First-principles data

Crystal & Case & Functional & Remark & ΔBE(Ni 2p3/2) vs. the substrate peak [eV] \\
\hline
clean NiSi(010) (Pnma setting, b the shortest axis) & surface Ni atom (bonded to 4 Si, and to 2 C of the adsorbate; 0.1 Å above the adsorbate-free surface's top heavy atom) beside intact adsorbed RuCp2, coverage 0.89 × 10¹⁴ cm⁻² & RPBE ΔSCF on r2SCAN+rVV10 geometries & its lab check passed, but had no case like this; the thin slab distorts; the surface is metastable, as it has a lower form; partly dissociated, with a bond stretched by over 18% & -0.72 \\